W₂SnMoS₈ (P3m1) by DFT (LDA) → DOS within ~0.4 eV of E_F 0.086 states/eV per atom
antiperovskite Mn₄N (Pm-3m) by MS-B86bl → DOS within ~0.4 eV of E_F 0.953 states/eV per atom, spin polarisation near the Fermi level -25.83 %, largest on-site spin moment 3.818 μB; vs experiment: ordered moment = 3.9 μB (for Mn, corner site, neutron diffraction)
V₈SeS₃ (I4mm) by rVV10 → DOS within ~0.4 eV of E_F 0.812 states/eV per atom, isotropic shear modulus μ (Hill approximation) 47.34 GPa, Young's modulus (Voigt–Reuss–Hill average) 118.8 GPa, highest phonon frequency at q = 0 for the cell used in the calculation 362.6 cm-1, mixing enthalpy with respect to P4/nmm V₂S and P4/nmm V₂Se -0.745 meV atom⁻¹, polycrystalline Poisson's ratio ν (Hill average) 0.255
La₄ZrPb₃O₄ (I4mm) by DFT-r2SCAN → DOS within ~0.4 eV of E_F 0.345 states/eV per atom
Ti₃TaNb₂Mo₃Al₃ (Cmm2) by TPSS → DOS within ~0.4 eV of E_F 0.572 states/eV per atom
Ca2RhPdZn (Cm) by HSEsol → DOS within ~0.4 eV of E_F 0.303 states/eV per atom
IrO₂ (P4₂/mnm) by optB86b-vdW → DOS within ~0.4 eV of E_F 0.475 states/eV per atom
AgAl₄Si (I4₁/amd) by mBEEF → DOS within ~0.4 eV of E_F 0.290 states/eV per atom
CoRhSi₄ (I422) by WC → DOS within ~0.4 eV of E_F 0.346 states/eV per atom
Ti₂TaNbCu₈ (C2/m), (010) plane strained biaxially by -1% by DFT (LDA) → DOS within ~0.4 eV of E_F 0.456 states/eV per atom
Ba₂Sr₂Cd₄Si₃Ge (I4mm) by DFT-HSE06 → DOS within ~0.4 eV of E_F 0.130 states/eV per atom
In5B2PSb6 (R3m) by BEEF-vdW → DOS within ~0.4 eV of E_F 0.094 states/eV per atom
B₆N₅Sb (Pmm2) by DFT (LDA) → DOS within ~0.4 eV of E_F 0.110 states/eV per atom
CoWMo6 (C2/m) by PBEsol+SOC (remark: not the ground state) → DOS within ~0.4 eV of E_F 0.863 states/eV per atom, largest on-site spin moment 1.417 μB, largest absolute orbital contribution to an atom's magnetic moment 0.098 μB
Sc₂LaAl₉ (R-3m) by DFT-HSE06 → DOS within ~0.4 eV of E_F 0.419 states/eV per atom
Zn₃LaAl₈ (P3m1), fixed Mg₃LaAl₈ cell by DFT-r2SCAN → DOS within ~0.4 eV of E_F 0.430 states/eV per atom
Ti₅VAl₂C₄ (P3m1) by HSE12s → DOS within ~0.4 eV of E_F 0.270 states/eV per atom
RuPtAl₂ (P4/mmm) by DFT-HSE06 → DOS within ~0.4 eV of E_F 0.116 states/eV per atom
V3SnC2 (P63/mmc) by DFT-PBEsol → DOS within ~0.4 eV of E_F 0.825 states/eV per atom, isotropic shear modulus μ (Hill approximation) 96.04 GPa, Young's modulus (Voigt–Reuss–Hill average) 248.1 GPa, c11 339.9 GPa, c12 128.8 GPa, c13 128.0 GPa
ZrSc₂Pt₃Pd₃In₃ (Imm2) by LAK → DOS within ~0.4 eV of E_F 0.479 states/eV per atom
NbPdSi (Pnma) by DFT-PBEsol → DOS within ~0.4 eV of E_F 0.571 states/eV per atom, isotropic shear modulus μ (Hill approximation) 91.71 GPa, Young's modulus (Voigt–Reuss–Hill average) 240.8 GPa, polycrystalline Poisson's ratio ν (Hill average) 0.313, longitudinal acoustic velocity (polycrystalline average) 6.292 km/s, polycrystalline transverse sound velocity 3.285 km/s
V₂MoN₃ (R32) by DFT-PBEsol → DOS within ~0.4 eV of E_F 0.396 states/eV per atom, isotropic shear modulus μ (Hill approximation) 261.3 GPa, Young's modulus (Voigt–Reuss–Hill average) 634.2 GPa, highest phonon frequency at q = 0 for the cell used in the calculation 649.3 cm-1, mixing enthalpy with respect to P-6m2 MoN and P-6m2 VN -41.20 meV atom⁻¹, polycrystalline Poisson's ratio ν (Hill average) 0.214
LiMg2Ir3Ni3Ga3 (Imm2) by DFT-HSE06 → DOS within ~0.4 eV of E_F 0.218 states/eV per atom, mixing enthalpy with respect to F-43m MgIrNiGa and F-43m LiIrNiGa -8.475 meV atom⁻¹
ZrMoCN (P31m) by DFT-HSE06 → DOS within ~0.4 eV of E_F 0.363 states/eV per atom